Simulation summary

With r²SCAN, we obtain for Pb7MgSSe7 in P3m1, No. 156 a cell volume per atom of 34.4 Å3/atom. Calculations on GaInMnTe4 in I-4, No. 82 with PBEsol (remark: not the ground state; doubtful: the gap is so narrow that the bands may be crossed or inverted) yield a calculated electronic band gap of 0.06 eV. With PBEsol, we obtain for V2TiSiC4 in P3m1, No. 156 a bulk modulus of 202 GPa. With r²SCAN, we obtain for Sr2Ca2SbBiO in I4mm, No. 107 (+2% uniaxial deformation along [001], cell otherwise fixed) (remark: doubtful) a mean electronic dielectric constant ε∞ of 7.794 and a long-wavelength refractive index n∞ averaged over polarisation directions of 2.792.